AgPbBiF8 (space group I-4); G₀W₀@r²SCAN (with r²SCAN's spin-orbit coupling added); theoretical minimum direct band gap (G0W0+SOC): 2.29 eV; theoretical energy of the minimum direct gap above E$_g$ in G₀W₀ with SO coupling: 0.04 eV
α-tantalum oxyphosphate; G₀W₀@r²SCAN (with r²SCAN's spin-orbit coupling added); theoretical minimum direct band gap (G0W0+SOC): 6.82 eV; theoretical energy of the minimum direct gap above E$_g$ in G₀W₀ with SO coupling: 0.49 eV